First-principles data

With RPBE, we obtain for orthorhombic K₂Se₅ (Cmcm) (compare: mixture) a band gap in RPBE of 0.70 eV.
Calculations on monoclinic Sn₄KRb (Cm) (compare: mixture) with RPBE yield a band gap in RPBE of 0.00 eV.
Calculations on hexagonal NiNdAs (P6₃/mmc) (compare: mixture) with RPBE (remark: 4f levels left out) yield a band gap in RPBE of 0.00 eV.
Calculations on orthorhombic V₂B₃ (Cmcm) (compare: mixture) with RPBE yield a band gap in RPBE of 0.00 eV.
Calculations on Heusler Pd₂YSb (compare: elements) with RPBE yield a band gap in RPBE of 0.00 eV.
With RPBE, we obtain for monoclinic SrGeS₂ (P2₁/m) (compare: mixture) a band gap in RPBE of 0.35 eV.
Calculations on cubic Zr₃Hf (Pm3̄m) (compare: mixture) with RPBE yield a band gap in RPBE of 0.00 eV.
With RPBE, we obtain for CoNiBe2 (Fm-3m) (compare: elements) a band gap in RPBE of 0.00 eV.
With RPBE, we obtain for cubic InAuMg (F4̄3m) (compare: mixture) a band gap in RPBE of 0.00 eV.
With RPBE, we obtain for rhombohedral In₂Ni₃Se₂ (R3̄m) (compare: mixture) a band gap in RPBE of 0.00 eV.
Calculations on β-AlLiH₄ (compare: structure) with RPBE yield a band gap in RPBE of 4.27 eV.